DFT results

Crystal, Space group, Functional, Magnetic moment [μB per atom]
Sc2Te3, Fddd, r²SCAN, 0.0
tetragonal GeTaMoO₆, No. 102, r²SCAN+U+rVV10, 0.0
tetragonal KY₂Au₄, No. 139, r²SCAN, 0.0
tetragonal KCa₂Y₂Os₆Si₆, No. 139, r²SCAN, 0.0